Simulation summary

Formula, System, Theory, "max atomic displacement (slab atoms, at the time of CuCl escape) [Å]"
"(111) surface of copper, initially bare, with 6.1 chlorine atoms added per square nanometer", "recoil ejection of CuCl from the surface, kick along the outward normal to the group CuCl as a whole with ligands that it shared with its neighbours, which has 9 Cu-Cu and 2 Cl-Cu bonds to the surface and whose Cu lies 1.86 Å below the highest atom, 0.66 nm² cell at 0 K, one trajectory after a recoil of 6.766 eV", r2SCAN molecular dynamics, 3.15